Ba2SnS4 (Ama2) was studied in PBEsol (remark: without LO-TO splitting), where its highest Γ-point phonon frequency equals 339 cm⁻¹.
Within r²SCAN, Al3AsSb2 (P3m1) (-0.8% biaxial strain parallel to (0001)) is found to have a calculated band gap of 0.87 eV.
LaAl (Pm-3m) (in the YAl lattice) was studied in GAM (remark: without LO-TO splitting), where its highest Γ-point phonon frequency equals 307 cm⁻¹.
GeSbTe3 (P21/m) was studied in HSE06 (remark: doubtful: it includes the strain energy of another functional's geometry), where its formation energy per atom equals -0.04 eV/atom.
Na2SrSbF (P4/mmm) (on the lattice of Na2SrBiF) was studied in GW (G0W0 from PBEsol), where its calculated smallest direct gap equals 1.855 eV.
SrPbAlTaO6 (F-43m) was studied in DD-r²SCANH, where its calculated band gap equals 5.25 eV.
scheelite LuNbO4 (I41/a) was studied in r²SCAN, where its static εr equals 20.4. As measured, LuNbO4 (C2/c) has a static permittivity of 17.4 (ceramic, microwave frequency (GHz)).
Zr2TiSe4Te2 (C2/m) was studied in optB86b-vdW (remark: doubtful: it includes the strain energy of another functional's geometry), where its formation energy per atom equals -1.12 eV/atom.